First-principles data

MACE-MPA-0 (machine-learned potential) gives Co3Te4 in Fd-3m a volume of 21 Å³ per atom.
DFT-PBE predicts that trigonal Hg1 Mg1 S2 in #156 (uniaxially strained by +2% along [0001]) has a strain energy Es of 1.967 meV atom⁻¹ and a longitudinal stress in uniaxial tension (+) or compression (−) of 1.321 GPa.
DFT-PBEsol gives trigonal Al1 Ga1 In1 Sb3 in #156 (remark: doubtful) a G_VRH of 23.02 GPa, an isotropic Young's modulus in the Voigt–Reuss–Hill (VRH) scheme of 59.65 GPa, a c11 of 80.27 GPa, a c12 of 38.14 GPa, a c13 of 26.41 GPa and a c33 of 95.15 GPa.
DFT-PBE predicts that a 2D sheet of Te2 W1 (biaxial strain ε∥ = +1%) has an IP of 4.1 eV.
DFT (LDA) gives orthorhombic Mo2 S3 Se1 in #25 ((010) biaxial strain, ε = +3.6%) a calculated Eg^dir of 0.806 eV.
DFT-PBE predicts that rhombohedral C4 Nb1 Zr3 in #166 (uniaxially strained by -1.2% along [1-100]) has a DOS within ~0.2 eV of EF of 0.271 states/eV per atom, a strain energy Es of 2.395 meV atom⁻¹ and a longitudinal stress in uniaxial tension (+) or compression (−) of -4.995 GPa.
DFT-PBEsol predicts that hexagonal C2 Hf1 Si1 in #186 has a calculated Eg^dir of 1.043 eV.
DFT-PBE predicts that monoclinic Ga1 In1 N3 Y1 in #12 (6 GPa) has an electron band mass of 0.13 m0.
DFT-PBEsol predicts that a 2D sheet of Te4 V1 W1 has a vacuum work function of 4.9 eV.
DFT (LDA) gives cubic O4 V3 in #227 (remark: not the ground state) a DOS within ~0.4 eV of EF of 0.908 states/eV per atom, a spin polarization P close to the Fermi level of 10.91 % and a maximum site-projected spin moment of 1.819 μB.
DFT-PBEsol gives InTlBi2 in P3m1 (at 1.5 GPa) a DOS within ~0.2 eV of EF of 0.108 states/eV per atom.
MACE-MPA-0 (machine-learned potential) gives tetragonal Ga1 Nb1 O6 Sr2 in #123 a ΔEf of -2.8 eV atom⁻¹.